Task: estimate the r²SCAN+rVV10 result for a (001)-oriented KSbS2 surface in C2/c, No. 15 (terminated by S over KSb, from the bulk band edges).
Answer: E_vac − E_CBM 3.15 eV

Task: estimate the HSE06 result for a (101)-oriented β-BaCu2S2 surface (terminated by a half layer of Ba over Cu, from the bulk band edges).
Answer: E_vac − E_CBM 1.49 eV

Task: estimate the r²SCAN+rVV10 result for a (010)-oriented MgCd2Te3 surface in Cc, No. 9 (terminated by MgCdTe2 over MgCdTe2, from the bulk band edges).
Answer: E_vac − E_CBM 3.96 eV

Task: estimate the HSE06 result for a (011)-oriented BaSe2O5 surface in P2_1/c, No. 14 (terminated by a half layer of O over Se, O, O, Se, a half layer of O and O, from the bulk band edges).
Answer: E_vac − E_CBM 2.54 eV

Q: What does r2SCAN give for a (112)-oriented infinite-layer CaCuO2 surface (terminated by a half layer of O over CaCu, from the bulk band edges)?
A: The E_vac − E_CBM is 4.39 eV.

Q: What does HSE06 give for a (011)-oriented CuMg(SeO4)2 surface in P2_1/c, No. 14 (terminated by O over O, from the bulk band edges)?
A: The E_vac − E_CBM is 5.49 eV.

Q: What does HSE06 give for a (0001)-oriented BaNb10SiO19 surface in P6_3, No. 173 (terminated by a half layer of Ba over 3 O, from the bulk band edges)?
A: The E_vac − E_CBM is 3.84 eV.

Q: What does r2SCAN give for a (001)-oriented Ag2CuP4O12 surface in C2/c, No. 15 (terminated by O over O and P, from the bulk band edges)?
A: The E_vac − E_CBM is 6.69 eV.

Task: estimate the HSE06 result for the (010) surface of C12H12CdI2N6 in P-1 (ending in H over C and NH2, from the bulk band edges).
Answer: E_vac − E_CBM 3.14 eV

Q: What does HSE06 give for a (011)-oriented orthorhombic Y2W3O12 surface in Pbcn, No. 60 (terminated by O (out of 3 O) over O, WO, O, O, O, 2 O (out of 3 O) and O, from the bulk band edges)?
A: The E_vac − E_CBM is 3.35 eV.

Q: What does r2SCAN give for a (010)-oriented Y4GeO8 surface in Pnma, No. 62 (terminated by a half layer of O over a half layer of Y, a half layer of Y, a half layer of O and O, from the bulk band edges)?
A: The E_vac − E_CBM is 0.97 eV.

Q: What does HSE06 give for the (010) surface of Ge3O4 in Pbam (ending in Ge over O and O, from the bulk band edges)?
A: The E_vac − E_CBM is 3.17 eV.

Task: estimate the r²SCAN+rVV10 result for a (010)-oriented Ag2GeTe3 surface in Cc, No. 9 (terminated by Te over GeTe, from the bulk band edges).
Answer: E_vac − E_CBM 4.87 eV

Task: estimate the r2SCAN result for a (001)-oriented monoclinic KHoW2O8 surface (terminated by O over O and O, from the bulk band edges) (remark: 4f levels left out).
Answer: E_vac − E_CBM 3.74 eV

Task: estimate the HSE06 result for a (11-1)-oriented CuGaTeSe surface in Cc, No. 9 (terminated by Cu over Se, from the bulk band edges).
Answer: E_vac − E_CBM 3.90 eV

Q: What does r2SCAN give for a (11-20)-oriented Sr7Hf(BO3)6 surface in R-3, No. 148 (terminated by O over a half layer of Sr and Sr, from the bulk band edges)?
A: The E_vac − E_CBM is -0.63 eV.

Task: estimate the r²SCAN+U result for a (10-10)-oriented MgZnMnF6 surface in P-31c, No. 163 (terminated by a half layer of Mn2F4 over MgZnF4, from the bulk band edges).
Answer: E_vac − E_CBM 2.29 eV

Q: What does HSE06 give for a (001)-oriented Ti3SnO8 surface in Immm, No. 71 (terminated by 2 O over Ti3SnO4, from the bulk band edges)?
A: The E_vac − E_CBM is 4.71 eV.

Task: estimate the r²SCAN+rVV10 result for the (010) surface of InAl4Sb5 in Imm2 (ending in InSb over AlSb, from the bulk band edges).
Answer: E_vac − E_CBM 3.54 eV

Task: estimate the HSE06 result for the (10-17) surface of InGeTe3 in R-3 (ending in Te over Te (out of GeTe), Ge (out of GeTe), In, Te and Te, from the bulk band edges).
Answer: E_vac − E_CBM 4.51 eV

Q: What does HSE06 give for a (001)-oriented C14H10AgN5O3S2 surface in P2/c, No. 13 (terminated by O over AgNO, from the bulk band edges)?
A: The E_vac − E_CBM is 4.56 eV.

Task: estimate the r²SCAN+rVV10 result for a (0001)-oriented Ge3As2Te6 surface in R-3m, No. 166 (terminated by Te over As, from the bulk band edges).
Answer: E_vac − E_CBM 4.24 eV

Task: estimate the r2SCAN result for a (100)-oriented LiInP2O7 surface in P2_1, No. 4 (terminated by O over O, from the bulk band edges).
Answer: E_vac − E_CBM 2.90 eV

Q: What does HSE06 give for a (10-14)-oriented GeAs4Se7 surface in P-3m1, No. 164 (terminated by Se over Se and GeAs4Se3, from the bulk band edges)?
A: The E_vac − E_CBM is 4.21 eV.

Task: estimate the HSE06 result for the (001) surface of Cu4Ga3AlSe8 in P1 (ending in Se over Ga, Se and Al, from the bulk band edges).
Answer: E_vac − E_CBM 4.18 eV

Task: estimate the HSE06 result for the (110) surface of Mg2Ni3O8 in C2/m (ending in O over O and Mg, from the bulk band edges).
Answer: E_vac − E_CBM 5.48 eV

Task: estimate the r2SCAN result for a (110)-oriented Sr2ZnN2 surface in I4/mmm, No. 139 (terminated by Sr2ZnN2 over Sr2ZnN2, from the bulk band edges).
Answer: E_vac − E_CBM 2.12 eV

Task: estimate the HSE06 result for a (010)-oriented Cs2ZnBr4 surface in Pnma, No. 62 (terminated by Br over Cs2ZnBr2, from the bulk band edges).
Answer: E_vac − E_CBM 2.12 eV

Task: estimate the r2SCAN result for a (10-10)-oriented BaZnO2 surface in P3_121, No. 152 (terminated by Ba over O, from the bulk band edges).
Answer: E_vac − E_CBM 0.36 eV

Task: estimate the HSE06 result for the (001) surface of La3NbO7 in C2221 (ending in La2O3 over O, from the bulk band edges).
Answer: E_vac − E_CBM 0.28 eV

Task: estimate the r²SCAN+U result for a (010)-oriented monoclinic Na3VF6 surface (terminated by F over F, from the bulk band edges).
Answer: E_vac − E_CBM 3.92 eV

Q: What does r2SCAN give for a (011)-oriented wurtz-kesterite Ag2ZnSiS4 surface (terminated by a half layer of Ag over Ag and S, from the bulk band edges)?
A: The E_vac − E_CBM is 3.60 eV.